Computed values

r²SCAN+rVV10 gives free-standing wz-ZnO(10-10) (bulk space group P6_3mc, thickness of 6 cation layers) (2×1 cell, with 1 H2O taken up on each face per 34 Å² cell) (remark: not checked against measurements) an effective coordination number in cation layer 1 from the surface, averaged over both faces of 3.7, an effective coordination number in cation layer 2 from the surface, averaged over both faces of 4.0 and an effective coordination number in cation layer 3 from the surface, averaged over both faces of 4.0.
r²SCAN+rVV10 gives a free-standing α-Ga2O3(01-12) slab (corundum, R-3c) with 3 cation layers (indexed on a 5.0 × 5.0 × 13.4 Å cell, bare) (remark: not checked against measurements) a CN_eff (cation layer 1 from the higher-E_vac side) of 3.8, a CN_eff (cation layer 2 from the higher-E_vac side) of 5.5 and a CN_eff (cation layer 3 from the higher-E_vac side) of 4.6.
r²SCAN+rVV10 gives a free-standing rutile (P42/mnm) TiO2(001) slab with 3 cation layers (bare, held to its symmetry) (remark: not checked against measurements; keeps its phase only while its symmetry is held) an effective coordination number in cation layer 1 from the surface, averaged over both faces of 4.0 and an effective coordination number in cation layer 2 from the surface, averaged over both faces of 6.0.
r²SCAN+rVV10 predicts that a free-standing rutile (P42/mnm) SnO2(100) slab with 6 cation layers (at +2% biaxial strain, bare) (remark: not checked against measurements) has an effective coordination number in cation layer 1 from the surface, averaged over both faces of 4.8, an effective coordination number in cation layer 2 from the surface, averaged over both faces of 6.0 and an effective coordination number in cation layer 3 from the surface, averaged over both faces of 6.0.
r²SCAN+rVV10 predicts that a free-standing (0001) film of 2 cation layers cut from wurtzite (P63mc) AlN (2×2 cell, with 3 × (F⁻ added on the positive face and H⁺ added on the negative face) per 33 Å² cell) (remark: not checked against measurements) has a layer-resolved ECoN, cation layer 1 from the positive (P+) polar surface of 3.8 and a layer-resolved ECoN, cation layer 2 from the positive (P+) polar surface of 3.9.
r²SCAN+rVV10 predicts that a free-standing (111) film of 5 cation layers cut from cubic (Fm-3m) HfO2 (at +3% biaxial strain, bare, held to its symmetry) (remark: not checked against measurements; keeps its phase only while its symmetry is held) has an effective coordination number in cation layer 1 from the surface, averaged over both faces of 6.9, an effective coordination number in cation layer 2 from the surface, averaged over both faces of 7.9 and an effective coordination number in cation layer 3 from the surface, averaged over both faces of 7.9.
r²SCAN+rVV10 gives an m-Hf0.5Zr0.5O2 (100) slab in vacuum (P21/c, 6 cation layers) (Hf and Zr in alternate planes, with 1 HCl taken up on each face per 27 Å² cell) (remark: not checked against measurements; sensitive to the arrangement of H) a CN_eff (cation layer 1 from the higher-E_vac side) of 5.8, a CN_eff (cation layer 2 from the higher-E_vac side) of 6.7, a CN_eff (cation layer 3 from the higher-E_vac side) of 6.8, a CN_eff (cation layer 4 from the higher-E_vac side) of 6.8, a CN_eff (cation layer 5 from the higher-E_vac side) of 6.7 and a CN_eff (cation layer 6 from the higher-E_vac side) of 5.9.
r²SCAN+rVV10 gives a free-standing (001) slab of polar orthorhombic (Pca21) ZrO2 with 8 cation layers (polar axis c, in-plane lattice relaxed, with areas as cut, bare, faces named by its polarization as cut) (remark: not checked against measurements; the film left that phase as it relaxed, and what it became depends on the search) a layer-resolved ECoN, cation layer 1 from the positive (P+) polar surface of 4.9, a layer-resolved ECoN, cation layer 2 from the positive (P+) polar surface of 6.1, a layer-resolved ECoN, cation layer 3 from the positive (P+) polar surface of 6.4, a layer-resolved ECoN, cation layer 4 from the positive (P+) polar surface of 6.5, a layer-resolved ECoN, cation layer 5 from the positive (P+) polar surface of 6.5 and a layer-resolved ECoN, cation layer 6 from the positive (P+) polar surface of 6.4.
r²SCAN+rVV10 predicts that a free-standing (10-10) film of 12 cation layers cut from α (corundum, R-3c) Al2O3 (indexed on a 4.8 × 4.8 × 13.0 Å cell, with 3 HCl taken up on each face per 62 Å² cell) (remark: not checked against measurements) has an effective coordination number in cation layer 1 from the surface, averaged over both faces of 4.5, an effective coordination number in cation layer 2 from the surface, averaged over both faces of 5.7, an effective coordination number in cation layer 3 from the surface, averaged over both faces of 5.8, an effective coordination number in cation layer 4 from the surface, averaged over both faces of 5.8, an effective coordination number in cation layer 5 from the surface, averaged over both faces of 5.8 and an effective coordination number in cation layer 6 from the surface, averaged over both faces of 5.8.
r²SCAN+rVV10 gives a (110) slab in vacuum with 10 cation layers cleaved from bulk rock-salt MgO (space group Fm-3m) (2×2 cell, with 5 H2O taken up on each face per 50 Å² cell) (remark: not checked against measurements) an effective coordination number in cation layer 1 from the surface, averaged over both faces of 5.8, an effective coordination number in cation layer 2 from the surface, averaged over both faces of 6.0, an effective coordination number in cation layer 3 from the surface, averaged over both faces of 6.0, an effective coordination number in cation layer 4 from the surface, averaged over both faces of 6.0 and an effective coordination number in cation layer 5 from the surface, averaged over both faces of 6.0.